DFT results

1. tetragonal ZnNiPtHf (I-4m2, tetragonal): PBEsol volume 15 Å³ per atom
2. rhombohedral GaInP2 (R-3m, rhombohedral), neutral indium vacancy, periodic cell with 32 atoms: r²SCAN+D3(BJ) (remark: doubtful: the moment doesn't fit the electron count, so bands are partly filled on this k-mesh) net spin moment of the cell 0.556 μB, largest spin moment on one atom 0.068 μB
3. triclinic Cr3KO8 (P-1, triclinic), neutral chromium vacancy (4-fold site), periodic cell with 36 atoms: PBEsol+U (remark: doubtful) net spin moment of the cell 5 μB, largest spin moment on one atom 2.868 μB
4. Ti2Co, (001) film, about 10 Å thick ({100} on the underlying cubic axes): PBEsol+SOC density of states within about 0.2 eV of the Fermi level 1.385 states/eV per atom, largest spin moment on one atom 0.097 μB, largest orbital moment on one atom, in size 0.001 μB